Simulation summary

DFT-HSE06 gives Si incorporated on the Hf sublattice next to Si incorporated on the Hf sublattice (SiHf–SiHf) in monoclinic HfO2 in P2_1/c (net spin 0 μB at charge -2 and 1 μB at charge -3, in a metastable form at charge -2) (remark: a lower electronic state was found; one charge is never the lowest (negative U); the pair isn't bound at some charges; other motions may carry the capture; one vibration describes it poorly; the host also self-traps holes; from an extrapolated curve; such barriers missed their lab check, and real ones can be far lower) a nonradiative hole capture barrier in the Marcus approximation, charge state -3 before capture of 1.49 eV. DLPNO-CCSD(T)/CBS//B3LYP-D4 plus ωB97M-V/SMD solvation with no outer waters and a literature proton hydration energy predicts that the reaction [Pd(C2H4NO2)(H2O)2]⁺(aq) ⇌ [Pd(C2H4NO2)(OH)(H2O)](aq) + H⁺(aq) (ligand, in any protonation state: glycinate) (remark: the same calculation in ωB97M-V/SMD missed its lab check; the method's mean absolute error on like measurements is 4.4 log units; a structure keeps a stray imaginary mode) has an acid dissociation exponent at 25 °C of 5.6. DFT-r2SCAN gives Al3Nb in I4/mmm (D022 structure, in biaxial tension in (110), equal strains in the plane, free along its normal) a strain energy E_s at biaxial strain ε = 0.8% of 2.2 meV/atom, a strain energy E_s at biaxial strain ε = 2% of 13.2 meV/atom, a strain energy E_s at biaxial strain ε = 4% of 49.8 meV/atom, a strain energy E_s at biaxial strain ε = 6% of 106.1 meV/atom, a strain energy E_s at biaxial strain ε = 8% of 178.3 meV/atom and a strain energy E_s at biaxial strain ε = 10% of 263.4 meV/atom. HSE06 on r2SCAN geometries gives an O atom (bonded to 2 Ga and 1 Zn; 1.71 Å from the defect) at interstitial H (charge -1; as a hydroxyl; nearest metals Ga at 2.5 Å, Zn at 2.5 Å, Zn at 2.5 Å, Zn at 2.6 Å and Ga at 2.7 Å) in amorphous Ga-Zn oxide (Ga:Zn = 2:1) (remark: such values missed their lab check; a learned potential made the glass; metals trap two of the electrons; includes a lasting rearrangement of the glass) a C_Q(¹⁷O) of 4.74 MHz. HSE06 on r2SCAN geometries predicts that a hydroxyl's H at interstitial H (charge -1; with two electrons trapped on metals) in amorphous In-Ga-Zn oxide (In:Ga:Zn = 2:3:1) (remark: such values missed their lab check, which had only other elements; a learned potential made the glass; some sites may ionize in a larger cell; some sites aren't minima in HSE06; some sites include a lasting rearrangement of the glass; most sites are probably less stable than at charge +1) has an absolute ²H quadrupole coupling constant C_Q, averaged over the 4 sites where the attached O is coordinated by 2 In and 1 Zn of 0.202 MHz, a mean abs(C_Q) of ²H over 3 sites where the attached O is coordinated by 3 In of 0.240 MHz, an absolute ²H quadrupole coupling constant C_Q, averaged over the 7 sites where the attached O is coordinated by 1 In and 1 Ga of 0.180 MHz and an absolute ²H quadrupole coupling constant C_Q, averaged over the 3 sites where the attached O is coordinated by 1 In and 1 Zn of 0.259 MHz. DFT-HSE06 gives As on O's site in bixbyite In2O3 in Ia-3 (charge +2, spin 1/2, about C1 symmetry, nucleus: In with 5 O at 2.09 to 2.24 Å and 1 As at 2.76 Å, 2.76 Å from the atom with the most spin) (remark: this charge is never the stable one; the isotropic part lacks core polarization) a ¹¹⁵In isotropic hyperfine constant of -9.96 MHz and a ¹¹⁵In dipolar hyperfine coupling T (A∥ = A_iso + 2T) of 19.4 MHz. RPBE on r2SCAN geometries predicts that substitutional K on the Cu site in amorphous Cu50Zr50 (mean over sites) (remark: not checked against measurements; a learned potential made the glass; some hops differ from the host atom's; only 1 site gave a value; sites were chosen for an easy hop of the host's atom) has an E_b(solute–V_Cu), neighbouring pair, positive for attraction of 0.03 eV. RPBE//rev-vdW-DF2 predicts that the reaction N2H4* → NH2NH* + H* on Mo(321) precovered with 2.7 CH2CHCH2 per nm² (1.11 nm² cell) (remark: any barrier to entering the layer is left out) has a transition-state energy relative to the gas-phase reactant of 0.27 eV.